Calculated properties

Formula, Space group, Case, Theory, Result
LiAg₄In₃ (011) surface, P1̄, -, the study of adsorption in BEEF-vdW (on RPBE's structures), standard deviation σ_BEEF of the binding energy of adsorbed COOH 0.25 eV
L10 FeNi (101) surface, -, -, the study of adsorption in BEEF-vdW (on RPBE's structures), standard deviation σ_BEEF of the binding energy of adsorbed COOH 0.20 eV; spread of the binding energy difference between adsorbed COOH and HCOO across the BEEF-vdW ensemble 0.18 eV; standard deviation σ_BEEF of the binding energy of adsorbed HCOO 0.29 eV
Sr₄Ag₃In (001) surface, Pmm2, -, the study of adsorption in BEEF-vdW (on RPBE's structures), standard deviation σ_BEEF of the binding energy of adsorbed COOH 0.27 eV; spread of the binding energy difference between adsorbed COOH and HCOO across the BEEF-vdW ensemble 0.11 eV; standard deviation σ_BEEF of the binding energy of adsorbed HCOO 0.33 eV
Ni₅Cu₄ (0001) surface, P3̄m1, slab: large, the study of adsorption in BEEF-vdW (on RPBE's structures), standard deviation σ_BEEF of the binding energy of adsorbed COOH 0.19 eV; standard deviation σ_BEEF of the binding energy of adsorbed HCOO 0.25 eV; spread of the binding energy difference between adsorbed COOH and HCOO across the BEEF-vdW ensemble 0.16 eV
SrAu11Ga, C2/m, "(110) surface, slab: large", the study of adsorption in BEEF-vdW (on RPBE's structures), standard deviation σ_BEEF of the binding energy of adsorbed COOH 0.25 eV; standard deviation σ_BEEF of the binding energy of adsorbed HCOO 0.24 eV; spread of the binding energy difference between adsorbed COOH and HCOO across the BEEF-vdW ensemble 0.17 eV